Relaxed structures from a DFT study of a Si dangling bond (backed by three Si) near the interface of HfSiO4 on Si(001)

They can include metastable forms and reference structures, such as a clean host or a free molecule. Learned potentials proposed many of the starting structures, and made any amorphous part.

A reaction's end (H6Hf19O89Si123), relaxed in r2SCAN:
237
Lattice="10.8885 0 0 0 10.8885 0 -1.2979 0.0441 32.6726" pbc="T T T"
O 1.189 3.932 0.066
O 3.593 6.818 0.08
O 9.303 1.499 0.173
Si 0.242 5.228 0.449
Si 4.821 5.774 0.448
Si 5.583 10.197 0.401
Si 8.096 2.511 0.62
Si 7.401 8.633 0.619
Si 10.345 0.358 0.705
Si 2.554 7.933 0.731
Si 2.271 2.888 0.752
Si 6.448 1.227 1.709
Si 9.312 4.19 1.734
Si 6.442 6.866 1.812
Si 3.834 4.152 1.908
Si 3.837 9.521 1.881
Si 9.159 9.575 1.87
Si 1.091 6.733 2.049
Si 1.05 1.404 2.053
Si 5.186 2.675 3.135
Si 7.882 5.489 3.1
Si 10.541 8.179 3.21
Si 2.465 10.879 3.246
Si 7.821 0.034 3.256
Si 10.57 2.844 3.281
Si 5.112 8.142 3.298
Si 2.49 5.434 3.381
Si 6.551 4.079 4.494
Si 3.804 1.388 4.579
Si 9.205 1.423 4.586
Si 9.183 6.825 4.567
Si 1.063 9.523 4.569
Si 6.489 9.536 4.619
Si 1.068 4.101 4.68
Si 3.808 6.819 4.706
Si 10.594 0.033 5.911
Si 5.205 5.42 5.944
Si 5.137 0.025 5.963
Si 2.435 2.713 5.98
Si 7.867 2.766 5.95
Si 10.567 5.491 5.958
Si 2.408 8.196 5.988
Si 7.854 8.175 5.965
Si 1.061 1.357 7.33
Si 6.51 1.393 7.303
Si 3.811 4.091 7.304
Si 9.228 4.115 7.33
Si 1.042 6.835 7.324
Si 6.519 6.8 7.342
Si 3.776 9.56 7.341
Si 9.24 9.555 7.284
Si 7.873 0.017 8.644
Si 2.433 5.466 8.642
Si 2.419 0.018 8.714
Si -0.296 2.741 8.681
Si 5.162 2.746 8.671
Si 7.881 5.459 8.717
Si -0.303 8.204 8.669
Si 5.141 8.177 8.688
Si 3.814 1.398 10.033
Si 9.206 1.372 10.026
Si 1.095 4.112 10.021
Si 3.762 6.816 10.043
Si 9.243 6.851 10.046
Si 6.531 9.547 10.032
Si 6.5 4.093 10.066
Si 1.053 9.527 10.059
Si 5.174 0.035 11.384
Si 7.84 2.702 11.419
Si 2.484 2.78 11.385
Si -0.262 5.488 11.37
Si 5.131 5.472 11.407
Si 2.411 8.166 11.431
Si 7.877 8.19 11.422
Si -0.327 10.895 11.378
Si 1.094 1.379 12.631
Si 9.238 4.116 12.663
Si 3.821 9.557 12.72
Si 6.479 1.355 12.846
Si 3.821 4.122 12.828
Si 1.06 6.806 12.825
Si 6.486 6.831 12.767
Si 9.222 9.559 12.802
Si -0.238 2.757 13.929
Si 2.432 0.042 14.005
Si 7.846 5.402 14.045
Si 5.16 8.247 14.143
Si 5.145 2.747 14.241
Si 2.46 5.477 14.205
Si -0.33 8.176 14.168
Si 7.841 10.866 14.213
Si 9.311 1.451 15.297
Si 1.046 4.038 15.419
Si 9.081 6.824 15.436
Si 1.143 9.568 15.406
Si 3.659 1.381 15.507
Si 6.595 4.076 15.578
Si 3.849 6.873 15.552
Si 6.513 9.497 15.688
Si -0.136 0.2 16.613
Si -0.506 5.303 16.587
Si 5.617 5.877 16.718
Si 8.351 2.97 16.796
Si 2.729 8.529 16.824
Si 4.89 10.793 16.826
Si 2.007 2.448 16.887
Si 7.314 7.546 16.89
O 9.354 4.205 17.256
O 0.893 1.279 17.383
O 3.84 9.643 17.533
H 9.974 10.341 17.63
O 0.317 6.18 17.679
O 5.35 0.822 18.113
O 8.196 2.045 18.103
H 5.244 5.522 18.109
O 2.065 8.211 18.289
O 2.374 2.988 18.37
O 7.621 7.542 18.506
Hf 0.574 7.168 19.316
O 3.143 0.647 19.623
Si 4.776 1.003 19.609
O -0.321 0.456 19.841
O 9.905 8.567 19.777
Hf 3.186 9.418 19.884
Hf 8.831 1.728 19.955
Hf 1.508 2.101 19.974
O 9.801 5.889 20.011
O -0.126 3.265 20.145
O 4.148 7.737 20.088
O 5.083 2.451 20.232
O 7.506 0.39 20.304
O 4.325 5.051 20.253
O 1.937 6.257 20.332
O 1.263 9.221 20.347
Hf 8.234 7.296 20.366
O 8.312 3.641 20.453
Si -0.237 9.847 20.511
O 5.196 10.541 20.474
Si 9.703 4.391 20.723
Si 3.51 6.375 20.737
Si 4.232 3.623 21.008
O 2.692 3.172 21.091
O 7.594 8.993 21.278
Si 6.616 10.368 21.443
O 7.036 6.233 21.663
O 1.379 0.953 21.887
O 9.33 1.668 22.11
O 3.166 9.763 22.053
O -0.633 9.909 22.075
O 9.95 4.732 22.298
O 3.622 6.579 22.318
O 9.289 7.364 22.354
O 4.895 3.885 22.5
O 5.735 9.252 22.613
Si 2.661 0.298 22.711
O 6.908 0.576 22.655
O 3.83 1.356 22.918
Si 8.014 1.676 23.122
Si 9.655 6.036 23.225
Hf 7.343 8.008 23.2
Hf -0.186 0.404 23.313
Hf 6.543 5.048 23.329
Hf 4.129 8.201 23.326
O 7.328 3.116 23.374
O 5.733 6.974 23.909
O 2.082 7.997 24.026
O 8.244 5.901 24.059
O 1.846 10.903 24.099
Hf 4.571 2.683 24.195
O 0.043 6.184 24.181
O 8.898 1 24.354
O 7.844 9.137 24.675
Si 1.34 6.82 24.883
O 5.672 1.304 25.017
O -0.236 10.028 24.961
O 5.614 4.39 25.168
O 2.443 5.669 25.212
O 3.978 9.236 25.163
O 3.009 3.115 25.326
Hf 1.745 9.434 25.717
Hf 8.861 10.332 25.793
Si 2.53 4.392 26.205
O 0.956 7.683 26.199
Si 5.91 1.112 26.581
Si 4.529 9.287 26.691
O 7.457 0.718 26.909
O -1.017 1.206 26.933
O 1.07 4.277 26.927
O 5.653 8.184 27.07
O 5.064 10.746 27.102
Hf 5.707 4.435 27.209
O 1.236 10.644 27.212
O 5.607 2.505 27.304
O 3.586 4.613 27.447
O 8.959 9.23 27.438
O 3.157 9.094 27.513
O 7.636 4.73 27.709
Si 0.239 0.788 27.813
O 1.174 2.018 28.396
Hf 8.456 1.159 28.635
O 5.189 6.152 28.637
Si 5.783 7.664 28.625
Hf 0.623 4.107 28.777
O 9.588 3.231 28.862
Si 8.449 8.939 28.934
Si 8.665 4.63 28.953
O -0.904 5.635 29.023
O 7.359 7.731 29.021
O -0.582 0.309 29.163
O 3.573 0.824 29.195
O 5.269 3.829 29.543
O 7.828 10.337 29.487
Si 2.315 1.698 29.618
O 1.629 5.725 29.639
O 4.873 8.559 29.599
O 7.222 2.156 29.721
Hf 3.686 5.054 29.714
Hf 3.277 9.713 29.672
O 1.522 8.748 29.841
O 2.426 3.313 29.911
O -1.137 8.534 29.863
O 7.751 4.614 30.302
Si 6.587 3.458 30.416
Hf 0.168 7.034 30.38
O 1.523 0.698 30.621
H 5.367 0.751 30.63
Hf 0.169 10.11 30.76
H 6.627 10.791 30.791
O 5.895 0.298 31.299
O 3.979 5.393 31.598
O 3.537 10.031 31.631
O -0.935 6.1 31.713
O 6.16 3.243 31.945
H 6.546 8.243 31.937
O -1.093 10.786 32.038
O 0.43 8.442 32.051
H 1.688 2.235 32.337

A reaction's end (H6Hf19O89Si123), relaxed in r2SCAN:
237
Lattice="10.8885 0 0 0 10.8885 0 -1.2979 0.0441 32.6726" pbc="T T T"
O 9.256 1.438 0.147
O 1.226 3.952 0.077
O 3.598 6.842 0.074
Si 4.835 5.803 0.441
Si 0.26 5.231 0.465
Si 5.611 10.298 0.48
Si 8.118 2.515 0.632
Si 7.44 8.746 0.647
Si 10.368 0.366 0.699
Si 2.55 7.944 0.728
Si 2.3 2.902 0.763
Si 9.341 4.195 1.742
Si 6.481 1.284 1.78
Si 6.469 6.919 1.782
Si 3.857 4.183 1.912
Si 3.827 9.564 1.858
Si 9.21 9.605 1.917
Si 1.05 1.439 2.056
Si 1.105 6.749 2.064
Si 7.894 5.519 3.085
Si 2.465 0.024 3.246
Si 5.201 2.727 3.168
Si 10.57 8.196 3.242
Si 7.857 0.062 3.293
Si 10.586 2.866 3.303
Si 5.132 8.185 3.273
Si 2.511 5.457 3.39
Si 6.576 4.123 4.51
Si 3.814 1.414 4.584
Si 9.23 1.452 4.618
Si 9.195 6.839 4.573
Si 1.088 9.549 4.588
Si 6.503 9.562 4.626
Si 1.087 4.127 4.693
Si 3.832 6.859 4.697
Si 10.617 0.056 5.931
Si 5.224 5.461 5.949
Si 5.152 0.052 5.969
Si 2.45 2.735 5.991
Si 7.885 2.8 5.967
Si 10.582 5.514 5.969
Si 2.435 8.222 5.997
Si 7.867 8.194 5.969
Si 1.081 1.381 7.347
Si 6.524 1.42 7.31
Si 3.829 4.121 7.306
Si 9.247 4.141 7.347
Si 1.06 6.861 7.329
Si 9.254 9.575 7.29
Si 6.536 6.828 7.356
Si 3.797 9.586 7.353
Si 7.887 0.04 8.649
Si 2.448 5.489 8.647
Si 2.437 0.041 8.726
Si -0.28 2.763 8.695
Si 5.177 2.773 8.676
Si 7.897 5.484 8.729
Si -0.288 8.227 8.675
Si 5.159 8.203 8.701
Si 3.831 1.424 10.041
Si 9.22 1.392 10.034
Si 1.112 4.135 10.03
Si 3.776 6.838 10.05
Si 6.548 9.572 10.043
Si 6.515 4.116 10.074
Si 9.259 6.875 10.056
Si 1.068 9.549 10.067
Si -0.314 0.027 11.385
Si 5.19 0.059 11.392
Si 7.854 2.722 11.426
Si 2.499 2.802 11.393
Si -0.247 5.51 11.379
Si 5.144 5.493 11.415
Si 2.424 8.187 11.438
Si 7.892 8.213 11.431
Si 1.108 1.399 12.637
Si 9.252 4.136 12.669
Si 3.835 9.578 12.726
Si 3.834 4.142 12.835
Si 1.073 6.826 12.833
Si 6.499 6.852 12.772
Si 9.236 9.579 12.811
Si 6.493 1.376 12.855
Si -0.225 2.776 13.934
Si 2.445 0.061 14.011
Si 7.858 5.42 14.05
Si 5.173 8.266 14.148
Si 5.157 2.765 14.249
Si 2.472 5.495 14.212
Si -0.317 8.194 14.175
Si 7.854 10.885 14.22
Si 9.324 1.47 15.302
Si 1.058 4.055 15.426
Si 9.091 6.841 15.441
Si 1.156 9.586 15.412
Si 3.671 1.398 15.514
Si 6.607 4.094 15.584
Si 3.861 6.89 15.556
Si 6.526 9.514 15.694
Si -0.124 0.216 16.618
Si -0.496 5.319 16.591
Si 5.627 5.894 16.722
Si 8.361 2.986 16.802
Si 2.739 8.544 16.829
Si 4.9 10.806 16.832
Si 2.018 2.464 16.895
Si 7.324 7.562 16.896
O 9.365 4.221 17.261
O 0.904 1.295 17.39
O 3.852 9.656 17.535
H 9.983 10.356 17.631
O 0.326 6.197 17.68
O 5.359 0.834 18.119
O 8.203 2.058 18.105
H 5.253 5.54 18.113
O 2.073 8.224 18.291
O 2.385 3.003 18.377
O 7.628 7.552 18.51
Hf 0.58 7.181 19.32
O 3.148 0.655 19.624
Si 4.781 1.012 19.614
O -0.318 0.465 19.841
O 9.907 8.577 19.778
Hf 3.192 9.427 19.893
Hf 8.834 1.736 19.96
Hf 1.513 2.11 19.976
O 9.809 5.898 20.014
O -0.12 3.274 20.149
O 4.154 7.744 20.089
O 5.088 2.459 20.238
O 7.508 0.398 20.307
O 4.33 5.057 20.254
O 1.943 6.265 20.33
O 1.266 9.23 20.347
Hf 8.239 7.301 20.372
O 8.318 3.651 20.454
Si -0.234 9.857 20.512
O 5.198 10.548 20.479
Si 9.709 4.401 20.726
Si 3.515 6.382 20.736
Si 4.236 3.63 21.012
O 2.695 3.18 21.095
O 7.593 8.998 21.281
Si 6.618 10.374 21.447
O 7.04 6.236 21.664
O 1.384 0.959 21.887
O 9.333 1.675 22.11
O 3.166 9.767 22.056
O -0.632 9.917 22.074
O 9.954 4.741 22.302
O 3.624 6.585 22.317
O 9.291 7.371 22.357
O 4.898 3.892 22.503
O 5.731 9.256 22.617
Si 2.665 0.305 22.713
O 6.914 0.579 22.659
O 3.837 1.36 22.915
Si 8.02 1.679 23.127
Si 9.656 6.043 23.23
Hf 7.34 8.012 23.203
Hf -0.181 0.41 23.313
Hf 6.547 5.05 23.332
Hf 4.126 8.201 23.332
O 7.334 3.119 23.375
O 5.73 6.975 23.91
O 2.073 7.997 24.018
O 8.244 5.907 24.062
O 1.853 10.912 24.102
Hf 4.577 2.685 24.197
O 0.038 6.188 24.195
O 8.909 1.004 24.354
O 7.838 9.147 24.668
Si 1.344 6.82 24.885
O 5.681 1.306 25.013
O -0.227 10.024 24.951
O 5.618 4.388 25.169
O 2.444 5.666 25.212
O 3.953 9.217 25.181
O 3.014 3.114 25.327
Hf 1.737 9.439 25.717
Hf 8.871 10.324 25.796
Si 2.532 4.389 26.206
O 0.975 7.682 26.207
Si 5.918 1.099 26.575
Si 4.529 9.273 26.7
O 7.456 0.683 26.91
O -1.037 1.166 26.949
O 1.073 4.272 26.93
O 5.66 8.165 27.049
O 5.07 10.733 27.082
Hf 5.713 4.422 27.21
O 1.226 10.627 27.224
O 5.629 2.494 27.301
O 3.59 4.609 27.447
O 9.015 9.168 27.394
O 3.186 9.092 27.566
O 7.635 4.717 27.715
Si 0.224 0.77 27.825
O 1.147 2.01 28.403
O 5.187 6.153 28.643
Si 5.826 7.645 28.598
Hf 8.419 1.088 28.672
Hf 0.612 4.091 28.778
O 9.583 3.196 28.859
Si 8.498 8.877 28.89
Si 8.662 4.588 28.96
O 7.414 7.657 28.951
O 3.557 0.845 29.069
O -0.91 5.601 29.051
O -0.575 0.299 29.19
O 7.85 10.251 29.439
O 5.264 3.811 29.542
Si 2.325 1.693 29.586
O 1.628 5.713 29.641
O 4.981 8.592 29.598
Hf 3.687 5.041 29.706
Hf 3.365 9.784 29.674
O 7.17 2.05 29.774
O -1.063 8.503 29.811
O 2.422 3.305 29.901
O 1.643 8.779 29.948
O 7.749 4.517 30.303
Si 6.563 3.384 30.418
Hf 0.184 7.008 30.407
O 1.602 0.656 30.614
Hf 0.203 10.097 30.75
H 6.047 8.708 31.064
O 3.971 5.4 31.592
O 3.905 10.249 31.573
O -0.944 6.091 31.722
O 6.677 8.533 31.787
O 6.13 3.187 31.954
H 6.921 6.317 32.027
O 0.395 8.424 32.061
O -1.018 10.81 32.059
H 1.706 2.234 32.348
H 6.751 5.699 32.405

A reaction's end (H6Hf19O89Si123), relaxed in r2SCAN:
237
Lattice="10.8885 0 0 0 10.8885 0 -1.2979 0.0441 32.6726" pbc="T T T"
O 1.202 3.967 0.055
O 3.595 6.82 0.083
O 9.278 1.471 0.172
Si 4.826 5.775 0.447
Si 5.609 10.191 0.435
Si 0.242 5.245 0.458
Si 8.104 2.513 0.639
Si 7.452 8.605 0.631
Si 10.351 0.352 0.698
Si 2.271 2.904 0.739
Si 2.552 7.932 0.728
Si 6.468 1.223 1.737
Si 9.321 4.196 1.742
Si 6.445 6.862 1.829
Si 3.841 4.152 1.905
Si 3.84 9.523 1.873
Si 9.186 9.574 1.896
Si 1.05 1.419 2.04
Si 1.103 6.736 2.064
Si 5.191 2.678 3.139
Si 7.886 5.486 3.113
Si 2.469 0.004 3.236
Si 10.559 8.18 3.231
Si 7.838 0.028 3.275
Si 10.579 2.847 3.286
Si 5.12 8.152 3.301
Si 2.503 5.431 3.386
Si 6.559 4.075 4.503
Si 3.809 1.389 4.58
Si 9.219 1.425 4.596
Si 9.191 6.823 4.576
Si 1.083 9.529 4.575
Si 6.497 9.537 4.631
Si 1.077 4.103 4.685
Si 3.818 6.823 4.708
Si 10.608 0.035 5.917
Si 5.215 5.423 5.947
Si 5.143 0.028 5.968
Si 2.442 2.713 5.984
Si 7.876 2.764 5.959
Si 10.575 5.491 5.965
Si 2.422 8.199 5.993
Si 7.862 8.172 5.973
Si 1.071 1.358 7.337
Si 6.517 1.393 7.309
Si 3.819 4.094 7.306
Si 9.236 4.115 7.337
Si 1.051 6.838 7.326
Si 6.527 6.799 7.35
Si 3.787 9.562 7.349
Si 9.249 9.556 7.286
Si 7.881 0.017 8.647
Si 2.44 5.467 8.644
Si 2.427 0.018 8.72
Si -0.288 2.741 8.687
Si 5.17 2.748 8.674
Si 7.889 5.458 8.723
Si -0.295 8.206 8.672
Si 5.151 8.178 8.694
Si 3.822 1.4 10.036
Si 9.213 1.372 10.03
Si 1.102 4.114 10.024
Si 3.768 6.817 10.046
Si 9.25 6.853 10.05
Si 6.54 9.548 10.037
Si 6.507 4.094 10.07
Si 1.06 9.528 10.063
Si 5.182 0.036 11.386
Si 7.847 2.702 11.421
Si 2.491 2.782 11.387
Si -0.255 5.49 11.373
Si 5.138 5.473 11.41
Si 2.417 8.167 11.434
Si 7.884 8.191 11.426
Si -0.321 10.896 11.381
Si 1.101 1.381 12.632
Si 9.244 4.118 12.664
Si 3.828 9.558 12.721
Si 6.485 1.356 12.848
Si 3.827 4.123 12.83
Si 1.066 6.806 12.828
Si 6.491 6.833 12.769
Si 9.229 9.559 12.805
Si -0.232 2.759 13.929
Si 2.438 0.043 14.006
Si 7.851 5.403 14.045
Si 5.166 8.248 14.145
Si 5.15 2.748 14.242
Si 2.466 5.478 14.207
Si -0.324 8.176 14.17
Si 7.846 10.866 14.214
Si 9.316 1.453 15.295
Si 1.051 4.039 15.42
Si 9.084 6.825 15.436
Si 1.149 9.569 15.406
Si 3.664 1.382 15.507
Si 6.6 4.077 15.578
Si 3.853 6.875 15.553
Si 6.519 9.498 15.69
Si -0.131 0.2 16.61
Si -0.502 5.304 16.587
Si 5.62 5.878 16.718
Si 8.355 2.971 16.794
Si 2.734 8.531 16.825
Si 4.894 10.794 16.827
Si 2.011 2.45 16.888
Si 7.317 7.547 16.891
O 9.359 4.205 17.254
O 0.897 1.28 17.378
O 3.845 9.644 17.529
H 9.977 10.34 17.625
O 0.321 6.184 17.675
O 5.351 0.826 18.112
O 8.196 2.042 18.097
H 5.247 5.523 18.109
O 2.067 8.213 18.287
O 2.375 2.991 18.369
O 7.622 7.542 18.504
Hf 0.573 7.171 19.315
O 3.142 0.649 19.619
Si 4.774 1.006 19.608
O -0.324 0.457 19.834
O 9.903 8.569 19.772
Hf 3.185 9.421 19.891
Hf 8.828 1.727 19.953
Hf 1.507 2.104 19.975
O 9.801 5.891 20.007
O -0.126 3.267 20.143
O 4.145 7.738 20.093
O 5.081 2.453 20.233
O 7.501 0.391 20.3
O 4.325 5.052 20.252
O 1.935 6.256 20.327
O 1.26 9.222 20.343
O 8.31 3.643 20.442
Hf 8.232 7.295 20.368
Si -0.24 9.849 20.507
O 5.192 10.543 20.472
Si 9.701 4.393 20.718
Si 3.506 6.375 20.737
Si 4.231 3.625 21.009
O 2.69 3.176 21.09
O 7.59 8.993 21.274
Si 6.612 10.368 21.442
O 7.035 6.229 21.659
O 1.378 0.955 21.88
O 9.325 1.67 22.1
O 3.161 9.767 22.051
O -0.638 9.912 22.068
O 9.942 4.733 22.294
O 3.611 6.575 22.318
O 9.286 7.365 22.35
O 4.891 3.888 22.502
O 5.729 9.251 22.607
Si 2.658 0.303 22.71
O 6.905 0.578 22.652
O 3.825 1.363 22.913
Si 8.013 1.678 23.117
Si 9.651 6.037 23.223
Hf 7.337 8.008 23.197
Hf -0.189 0.406 23.308
Hf 6.541 5.046 23.33
Hf 4.122 8.2 23.323
O 7.331 3.12 23.367
O 5.727 6.972 23.902
O 2.073 8 24.019
O 8.24 5.905 24.058
O 1.843 10.912 24.097
Hf 4.555 2.689 24.2
O 0.04 6.181 24.177
O 8.9 1.006 24.346
O 7.831 9.149 24.66
Si 1.334 6.825 24.88
O -0.24 10.031 24.946
O 5.653 1.308 25.016
O 5.611 4.386 25.171
O 2.438 5.676 25.217
O 3.968 9.231 25.152
O 2.995 3.122 25.332
Hf 1.739 9.44 25.717
Hf 8.86 10.329 25.787
Si 2.52 4.401 26.212
O 0.948 7.688 26.194
Si 5.902 1.099 26.576
Si 4.52 9.271 26.681
O 7.448 0.698 26.896
O -1.048 1.2 26.939
O 1.061 4.294 26.938
O 5.634 8.15 27.038
O 5.067 10.725 27.088
Hf 5.703 4.424 27.214
O 1.211 10.651 27.204
O 5.615 2.495 27.307
O 9.005 9.17 27.385
O 3.582 4.616 27.451
O 3.141 9.105 27.499
O 7.623 4.721 27.734
Si 0.214 0.793 27.81
O 1.138 2.029 28.396
Hf 8.417 1.127 28.649
Si 5.792 7.66 28.604
O 5.184 6.151 28.654
Hf 0.604 4.109 28.786
O 9.576 3.229 28.885
Si 8.472 8.901 28.877
Si 8.647 4.618 28.983
O 7.382 7.69 28.956
O 3.535 0.842 29.088
O -0.923 5.63 29.062
O -0.589 0.313 29.171
O 7.843 10.289 29.411
O 4.887 8.597 29.535
Si 2.306 1.704 29.588
O 5.252 3.817 29.55
Hf 3.682 5.055 29.711
O 1.617 5.728 29.655
Hf 3.315 9.766 29.651
O 7.199 2.115 29.76
O -1.114 8.517 29.831
O 2.41 3.317 29.901
O 1.568 8.769 29.889
O 7.724 4.587 30.33
Si 6.558 3.422 30.427
Hf 0.168 7.034 30.394
O 1.554 0.684 30.613
Hf 0.177 10.113 30.738
H 6.421 10.696 31.051
H 6.049 0.37 31.363
O 3.98 5.388 31.602
O 3.738 10.159 31.587
O -0.995 6.14 31.733
H 7.366 7.5 31.765
O 6.663 8.156 31.806
O 6.129 3.195 31.959
O -1.071 10.786 32.042
O 0.416 8.438 32.058
H 1.676 2.249 32.317

A reaction's end (H6Hf19O89Si123), relaxed in r2SCAN:
237
Lattice="10.8885 0 0 0 10.8885 0 -1.2979 0.0441 32.6726" pbc="T T T"
O 3.574 6.831 0.047
O 9.247 1.445 0.136
O 1.238 3.963 0.066
Si 4.819 5.811 0.44
Si 0.258 5.229 0.471
Si 5.598 10.31 0.478
Si 8.108 2.521 0.624
Si 7.399 8.746 0.631
Si 10.353 0.367 0.688
Si 2.541 7.942 0.726
Si 2.297 2.903 0.762
Si 9.324 4.213 1.716
Si 6.471 1.292 1.777
Si 6.443 6.939 1.785
Si 3.848 4.186 1.912
Si 3.815 9.565 1.857
Si 9.18 9.608 1.889
Si 1.033 1.443 2.048
Si 1.096 6.752 2.064
Si 7.882 5.53 3.067
Si 2.448 0.026 3.238
Si 5.193 2.732 3.166
Si 10.547 8.202 3.222
Si 7.847 0.065 3.285
Si 10.558 2.871 3.287
Si 5.104 8.187 3.281
Si 2.497 5.457 3.39
Si 6.567 4.134 4.501
Si 3.8 1.415 4.575
Si 9.216 1.454 4.612
Si 9.182 6.842 4.563
Si 1.066 9.552 4.576
Si 6.489 9.564 4.618
Si 1.069 4.121 4.682
Si 3.812 6.858 4.701
Si 10.6 0.057 5.925
Si 5.211 5.461 5.946
Si 5.138 0.054 5.961
Si 2.435 2.735 5.983
Si 7.871 2.804 5.958
Si 10.568 5.514 5.958
Si 2.412 8.225 5.991
Si 7.853 8.195 5.961
Si 1.067 1.381 7.34
Si 6.51 1.422 7.301
Si 3.815 4.12 7.299
Si 9.234 4.143 7.338
Si 1.043 6.86 7.322
Si 3.781 9.587 7.344
Si 9.239 9.575 7.284
Si 6.523 6.829 7.35
Si 7.872 0.041 8.64
Si 2.434 5.489 8.639
Si 2.423 0.04 8.72
Si -0.293 2.763 8.687
Si 5.162 2.772 8.67
Si 7.883 5.483 8.723
Si -0.304 8.225 8.67
Si 5.144 8.203 8.693
Si 3.817 1.421 10.035
Si 9.207 1.391 10.027
Si 1.098 4.134 10.023
Si 3.763 6.837 10.042
Si 6.533 9.572 10.035
Si 6.502 4.114 10.067
Si 9.245 6.873 10.051
Si 1.054 9.547 10.06
Si -0.327 0.024 11.378
Si 5.176 0.056 11.386
Si 7.84 2.719 11.419
Si 2.485 2.8 11.386
Si -0.261 5.507 11.372
Si 5.131 5.49 11.408
Si 2.411 8.184 11.431
Si 7.878 8.211 11.424
Si 1.096 1.395 12.63
Si 9.24 4.132 12.663
Si 3.823 9.574 12.719
Si 6.48 1.372 12.849
Si 3.822 4.138 12.829
Si 1.061 6.822 12.827
Si 6.486 6.848 12.765
Si 9.223 9.576 12.803
Si -0.237 2.771 13.929
Si 2.432 0.056 14.005
Si 7.845 5.415 14.043
Si 5.16 8.261 14.141
Si 5.144 2.761 14.243
Si 2.459 5.49 14.206
Si -0.33 8.191 14.168
Si 7.841 10.881 14.214
Si 9.312 1.464 15.297
Si 1.048 4.048 15.421
Si 9.081 6.835 15.433
Si 1.144 9.58 15.406
Si 3.66 1.391 15.508
Si 3.85 6.885 15.548
Si 6.596 4.087 15.579
Si 6.515 9.508 15.687
Si -0.136 0.21 16.613
Si -0.508 5.312 16.584
Si 5.615 5.889 16.715
Si 8.351 2.979 16.799
Si 2.729 8.536 16.822
Si 4.89 10.798 16.825
Si 2.008 2.457 16.891
Si 7.314 7.555 16.887
O 9.352 4.216 17.256
O 0.892 1.288 17.386
O 3.842 9.647 17.528
H 9.97 10.351 17.626
O 0.316 6.191 17.672
O 5.351 0.824 18.112
O 8.197 2.051 18.103
H 5.241 5.536 18.107
O 2.067 8.213 18.286
O 2.377 2.991 18.374
O 7.621 7.542 18.502
Hf 0.574 7.168 19.314
O 3.141 0.64 19.62
Si 4.774 0.998 19.608
O -0.323 0.45 19.838
O 9.902 8.562 19.772
Hf 3.186 9.412 19.887
Hf 8.828 1.723 19.957
Hf 1.506 2.093 19.972
O 9.803 5.883 20.006
O -0.128 3.257 20.142
O 4.148 7.728 20.084
O 5.081 2.443 20.235
O 4.324 5.041 20.25
O 7.503 0.383 20.301
O 1.937 6.249 20.323
O 1.261 9.214 20.344
Hf 8.234 7.286 20.361
O 8.312 3.637 20.455
Si -0.24 9.842 20.508
O 5.192 10.533 20.471
Si 9.705 4.386 20.72
Si 3.509 6.367 20.731
Si 4.228 3.614 21.008
O 2.688 3.164 21.092
O 7.588 8.982 21.271
Si 6.613 10.357 21.439
O 7.036 6.219 21.654
O 1.378 0.942 21.886
O 9.327 1.657 22.109
O 3.163 9.752 22.051
O -0.638 9.9 22.07
O 9.955 4.727 22.295
O 3.616 6.569 22.312
O 9.285 7.355 22.349
O 4.891 3.875 22.5
O 5.727 9.237 22.608
Si 2.66 0.287 22.71
O 6.907 0.56 22.653
O 3.83 1.345 22.913
Si 8.013 1.658 23.123
Si 9.653 6.028 23.222
Hf 7.335 7.993 23.192
Hf -0.186 0.388 23.313
Hf 6.543 5.033 23.319
Hf 4.123 8.185 23.326
O 7.323 3.097 23.374
O 5.728 6.954 23.9
O 2.073 7.983 24.017
O 8.24 5.887 24.052
O 1.85 10.891 24.101
Hf 4.575 2.666 24.194
O 0.033 6.177 24.188
O 8.899 0.979 24.351
O 7.833 9.122 24.662
Si 1.338 6.808 24.88
O -0.233 10.002 24.948
O 5.672 1.282 25.012
O 5.614 4.375 25.163
O 2.437 5.651 25.204
O 3.969 9.189 25.18
O 3.017 3.102 25.331
Hf 1.75 9.419 25.72
Hf 8.866 10.298 25.789
Si 2.53 4.379 26.203
O 0.969 7.666 26.204
Si 5.91 1.078 26.574
Si 4.527 9.251 26.707
O 7.448 0.657 26.908
O -1.044 1.148 26.941
O 1.073 4.263 26.933
O 5.66 8.151 27.078
O 5.059 10.717 27.089
Hf 5.708 4.408 27.196
O 1.233 10.636 27.198
O 5.625 2.481 27.291
O 3.588 4.611 27.444
O 8.986 9.147 27.398
O 3.165 9.079 27.546
O 7.636 4.697 27.691
Si 0.225 0.763 27.811
O 1.14 2.002 28.403
Si 5.811 7.635 28.633
Hf 8.422 1.054 28.66
O 5.2 6.125 28.659
O 9.58 3.17 28.844
Hf 0.611 4.078 28.779
Si 8.664 4.559 28.928
Si 8.488 8.858 28.899
O -0.917 5.577 29.048
O 7.399 7.644 29.001
O 3.539 0.829 29.08
O -0.571 0.268 29.169
O 5.244 3.785 29.535
O 7.854 10.232 29.462
Si 2.314 1.684 29.593
O 1.628 5.704 29.648
O 4.924 8.549 29.607
O 7.16 2.018 29.746
Hf 3.682 5.038 29.699
Hf 3.367 9.764 29.694
O -1.069 8.48 29.812
O 2.418 3.3 29.898
O 1.631 8.77 29.955
O 7.736 4.481 30.27
Si 6.542 3.337 30.395
Hf 0.185 7.004 30.419
O 1.564 0.679 30.629
Hf 0.198 10.097 30.751
H 7.523 5.837 31.529
O 4.017 5.424 31.593
O 3.843 10.281 31.585
O -0.976 6.083 31.716
O 6.115 3.163 31.931
H 6.464 8.58 31.884
H 6.066 5.892 31.961
O -1.046 10.802 32.042
O 0.374 8.419 32.064
O 6.956 6.122 32.26
H 1.714 2.236 32.355
